MeSH adsorbed on bare θ-TaN(0001), ending in Ta, molecularly adsorbed at 1.12 per nm²
functional: RPBE
remark: the surface is metastable, as it has a lower form; at best metastable, as a reacted form is lower in r2SCAN+rVV10
shortest bond length between an S atom of the adsorbate and an Ta atom of the surface: 2.50 Å